Simulation summary

| Formula | Space group | System | Theory | Remark | Result |
|---|---|---|---|---|---|
| Sn5Mg3 | Pmmm, No. 47 | at the lattice parameters of In3Sn5 | MS-PBEl | doubtful | DOS within ~0.2 eV of EF 0.438 states/eV per atom |
| Ta2MnPt9 | P4/mmm | - | HISS | - | calculated VBM–CBM gap 0.00 eV |
| Cr3Al | Pm-3n | - | LAK | - | DOS within ~0.2 eV of EF 0.704 states/eV per atom |
| Ba4Sr3MgGe4 | Pm | +2.25% biaxial strain in the (001) plane | hybrid DFT (HSE06) | - | calculated VBM–CBM gap 0.54 eV |
| chalcostibite CuSbS2 | - | -3.6% uniaxial strain parallel to [010] | CHGNet 0.3.0+D3(BJ) (machine-learned potential) | doubtful: it relaxed to a cell whose proportions differ from the given one's by over 8% | energy relative to the unstrained structure 2.358 meV atom⁻¹; axial stress under uniaxial loading (tensile positive) -0.926 GPa |
| Au3Cu | P63/mmc | - | DFT (r2SCAN) | - | crystal density 16.83 g/cm^3; average nearest-neighbor distance ⟨dNN⟩ 2.777 Å; unit-cell parameter a 5.618 Å; lattice parameter c 4.725 Å; minimum nearest-neighbour distance for Au 2.766 Å |
| Cu2CoSc3 | P4/mmm, No. 123 | - | PET-OMat-S (machine-learned potential) | - | bulk modulus 97 GPa |
| Cd4ZnSe5 | R-3m | - | SevenNet-l3i5 (machine-learned potential) | - | formation enthalpy -0.46 eV atom⁻¹ |
| CoRb2F4 | I4/mmm, No. 139 | without spin polarization | rMS-RPBEl | doubtful: it includes the strain energy of another functional's geometry | energy difference ΔE relative to the calculation started from ferromagnetic (FM) order 854.7 meV per Co atom |
| MgAgCaSr | P-1, No. 2 | - | DFT (r2SCAN) | - | formation enthalpy -0.16 eV atom⁻¹ |
| CdK4As2 | R-3m, No. 166 | - | hybrid DFT (HSE06) | - | formation enthalpy -0.48 eV atom⁻¹ |
| V2CrS6 | C2/m, No. 12 | - | MS-PBEl | doubtful: it includes the strain energy of another functional's geometry | formation enthalpy -0.64 eV atom⁻¹ |
| PtTa2Te5Se | Cm | - | optB86b-vdW | - | DOS within ~0.2 eV of EF 0.237 states/eV per atom |
| CdCrO6I | P312, No. 149 | - | hybrid DFT (HSE06) | - | largest on-site spin moment 2.839 Bohr magnetons |
| PdIn | Pm-3m | +3.6% biaxial strain in the (110) plane | DFT-PBEsol | doubtful | average electron speed at the Fermi level 9.846 10⁵ m/s |
| Rb2KAu3Bi2 | R-3m | - | DFT-PBEsol | - | harmonic mean of the directional hole effective masses 0.405 m_0; Voigt–Reuss–Hill shear modulus 7.57 GPa; Young's modulus E in the Hill approximation 20.07 GPa; elastic tensor component C11 30.32 GPa; elastic tensor component C12 11.76 GPa |